Computed values

Ca2SnGeTe4 (P2/m, No. 10)
functional: r2SCAN+rVV10 shifted to the HSE06 gap
long-wavelength refractive index: 3.41
high-frequency dielectric constant ε_∞: 11.6
n(589 nm): 4.34
long-wavelength birefringence: 0.159
optical birefringence at 589 nm: 0.572
energy at which direct absorption first reaches 1 per micrometre: 1.74 eV

copper gallium germanide Cu5GaGe (Cmcm, No. 63)
functional: r2SCAN
unsigned quadrupole coupling constant (QCC) of Ge: 24.6 MHz
highest-frequency Ge NQR line: 4.05 MHz

Fe-Rh-Zn compound Fe5Rh6Zn (Immm, No. 71)
functional: r2SCAN
remark: metallic, and in good metals electrons carry most of the heat
B/G: 2.15
longitudinal speed of sound: 5.87 km/s
transverse elastic wave velocity v_t: 3.15 km/s
Debye sound velocity v_D: 3.51 km/s
T_D: 440 K
κ_L,min: 1.2 W/(m·K)

Y6SnSi2Te3 (C2/m, No. 12)
functional: r2SCAN+rVV10
L* (CIELAB colour): 66
CIELAB a*: 1
CIE b*: 3
chroma C*: 3

Y-In-Al compound Y6InAl2 (Immm, No. 71)
functional: r2SCAN
elastic constant C11: 95.0 GPa
elastic constant C12: 30.1 GPa
elastic constant C13: 34.1 GPa
elastic constant C22: 91.4 GPa
elastic constant C23: 38.8 GPa
elastic constant C33: 91.5 GPa

Ca-La-Pd compound Ca3La2Pd4 (P2_1/c, No. 14)
functional: r2SCAN
average Bader volume of Ca: 14.6 Å^3
average Bader volume of La: 25.1 Å^3
average Bader volume of Pd: 33.1 Å^3

Y-Sc-Ga compound YSc2Ga6 (P6/mmm, No. 191)
functional: r2SCAN
cell volume per atom: 18.5 Å³/atom

Mn2Fe2Co2GaAl (P-4m2)
functional: r2SCAN
unsigned quadrupole coupling constant (QCC) of Al: 0.259 MHz
highest-frequency Al NQR line: 0.078 MHz

V-Pd-Pt compound V2PdPt (Cmmm, No. 65)
functional: r2SCAN
magnetic moment per atom: 0.00 μ_B/atom

cesium copper manganese bromide Cs3Cu2MnBr8 (P-3m1, No. 164)
functional: HSE06
largest unsigned sphere-projected magnetic moment among manganese sites: 4.46 μB
largest unsigned sphere-projected magnetic moment among copper sites: 0.21 μB

Sr3FeO4F (I4/mcm)
functional: HSE06
computed direct band gap: 4.48 eV

Yb-Co-Ga compound YbCoGa5 (P4/mmm, No. 123)
functional: r2SCAN
Yb 5d projected DOS at the Fermi level (states/eV per Yb atom): 0.30
Yb 4f projected DOS at the Fermi level (states/eV per Yb atom): 0.68
Co 3d projected DOS at the Fermi level (states/eV per Co atom): 0.67
Ga 4s projected DOS at the Fermi level (states/eV per Ga atom): 0.028
Ga 4p projected DOS at the Fermi level (states/eV per Ga atom): 0.18

La2PTe (R-3m, No. 166)
functional: r2SCAN+rVV10
density of states at the Fermi level: 0.44 per eV per atom

lanthanum copper ruthenium oxide LaCu3Ru4O12 (Im-3, No. 204)
functional: r2SCAN
La-site V_zz: 0.00 ×10²¹ V/m²
Cu-site V_zz: -6.44 ×10²¹ V/m²
EFG asymmetry parameter η at the Cu site: 0.35
unsigned quadrupole coupling constant (QCC) of Cu: 34.3 MHz
highest-frequency Cu NQR line: 17.5 MHz
Ru-site V_zz: 1.18 ×10²¹ V/m²

yttrium palladium oxide Y2Pd2O5 (P4_2/m, No. 84)
functional: r2SCAN shifted to the HSE06 gap
long-wavelength refractive index: 2.40
high-frequency dielectric constant ε_∞: 5.76
n(589 nm): 2.52
long-wavelength birefringence: 0.193
optical birefringence at 589 nm: 0.252
Abbe number (ν_d): 14

Pd-Au-Bi compound Pd3Au4Bi (I4/mmm, No. 139)
functional: r2SCAN
Bi 6p orbital occupancy per atom: 3.1
E_F-referenced center of mass of the occupied Bi 6p partial DOS: -4.13 eV

Mg3In6Sn2 (P1)
functional: r2SCAN
Sn 5p orbital occupancy per atom: 2.7
E_F-referenced center of mass of the occupied Sn 5p partial DOS: -2.90 eV

chromium iridium boride Cr3IrB3 (Cmcm, No. 63)
functional: r2SCAN
Cr 3d orbital occupancy per atom: 5.0
E_F-referenced center of mass of the occupied Cr 3d partial DOS: -2.56 eV
Ir 5d orbital occupancy per atom: 7.8
E_F-referenced center of mass of the occupied Ir 5d partial DOS: -4.50 eV
B 2p orbital occupancy per atom: 2.6
E_F-referenced center of mass of the occupied B 2p partial DOS: -5.31 eV

ordered Ta1.5Nb0.5Fe (P4/mmm, No. 123)
functional: r2SCAN with spin–orbit coupling
magneto-crystalline anisotropy energy density K_MCA: 3.30 MJ/m³
magnetic anisotropy energy (MAE): 0.97 meV per magnetic atom

Dy3NS3 (Pnma, No. 62)
functional: HSE06
remark: 4f levels left out
computed energy band gap: 2.27 eV

NaBaB5O9 (P2_1/c, No. 14)
functional: r2SCAN
unsigned quadrupole coupling constant (QCC) of Ba: 67.9 MHz
highest-frequency Ba NQR line: 37.8 MHz

barium silver sulfide Ba3Ag2S4 (C2/m, No. 12)
functional: r2SCAN+rVV10
shear modulus of elasticity: 24.4 GPa
E: 63.2 GPa
Poisson's ratio (μ): 0.29
ρ: 5.32 g/cm3
B: 50.9 GPa
universal anisotropy factor A_U: 0.59

rubidium uranium iridium oxide RbUIrO6 (Imma, No. 74)
functional: HSE06
largest unsigned sphere-projected magnetic moment among iridium sites: 0.66 μB

barium silver ruthenium fluoride BaAg2RuF8 (P2/m, No. 10)
functional: r2SCAN
Ag 4d orbital occupancy per atom: 9.9
barycentre of the filled part of the Ag 4d band referenced to the valence band edge E_v: -1.39 eV
Ba 5p orbital occupancy per atom: 5.9
barycentre of the filled part of the Ba 5p band referenced to the valence band edge E_v: -11.04 eV
Ru 4d orbital occupancy per atom: 5.6
barycentre of the filled part of the Ru 4d band referenced to the valence band edge E_v: -3.82 eV

Na2TiSiS5 (Cmc2_1, No. 36)
functional: r2SCAN shifted to the HSE06 gap
computed E_onset − E_g: 0.28 eV
energy at which direct absorption first reaches 10 per micrometre: 2.96 eV
direct optical absorption coefficient α at λ = 589 nm: 0.00 per μm
limiting efficiency of a 0.5-micrometre-thick solar cell based on the direct absorption spectrum: 12.2 %

magnesium gallium aluminum sulfide MgGaAlS4 (Imma, No. 74)
functional: r2SCAN
electron effective mass m*: 0.20 m0

KGa(CO3)2 (R-3, No. 148)
functional: r2SCAN
electron effective mass m*: 1.00 m0

OsBr2Cl8 (C2/m, No. 12)
functional: HSE06
computed direct band gap: 0.39 eV

barium bismuth arsenide Ba6Bi3As (P2_1/c, No. 14)
functional: r2SCAN+rVV10 shifted to the HSE06 gap
long-wavelength refractive index: 2.97
high-frequency dielectric constant ε_∞: 8.84
n(589 nm): 3.75
long-wavelength birefringence: 0.096
optical birefringence at 589 nm: 0.227
energy at which direct absorption first reaches 1 per micrometre: 1.13 eV

Pt5Al2Ge (Pbam)
functional: r2SCAN
Ge 4p orbital occupancy per atom: 2.8
E_F-referenced center of mass of the occupied Ge 4p partial DOS: -5.63 eV

cubic Laves phase YNi2
functional: r2SCAN
bulk modulus K: 129 GPa

CaBi2Cu2O4Se2 (I4/mmm, No. 139)
functional: r2SCAN+rVV10
N(E_F) including spin-orbit coupling: 0.45 per eV per atom